Computed values

Ba2CaB6O12 (R-3, no. 148) by DFT (r2SCAN) -> mean atoms-in-molecules (AIM) charge on Ba 1.69 e, mean atoms-in-molecules (AIM) charge on Ca 1.65 e, mean atoms-in-molecules (AIM) charge on B 2.41 e, mean atoms-in-molecules (AIM) charge on O -1.62 e